Calculated properties

Crystal	Case	Method	Remark	¹¹⁵In quadrupolar coupling constant C_Q [MHz]
In-Ga-Zn oxide (amorphous, 1:2:1 metal atomic ratio)	In atom (bonded to 5 O; 3.88 Å from the defect) at an O vacancy (charge 0; the missing O was bonded to 2 Ga and 1 Zn; nearest metals Zn at 1.6 Å, Ga at 1.7 Å, Ga at 2.3 Å, Ga at 2.8 Å and Zn at 3.7 Å)	LAK on r²SCAN geometries	such values missed their lab check, which had only other elements; a learned potential made the glass	152